{"compound": "Ru(0001) fully covered with fcc-site H", "system": "surface Ru atom (bonded to 2 H and 9 Ru, and to N of the adsorbate; 0.1 Å above the adsorbate-free surface's top heavy atom; one of 2 alike) beside intact adsorbed Al(NMe2)3, coverage 0.99 per nm²", "method": "r2SCAN+rVV10", "remark": "a bond of the surface opens", "min. Ru-H bond distance [Å]": 1.83, "longest Ru–H bond [Å]": 1.87, "shortest Ru–Ru bond length [Å]": 2.66, "max. Ru-Ru bond distance [Å]": 2.81, "substrate–adsorbate bond distance d(Ru–N) [Å]": 2.53}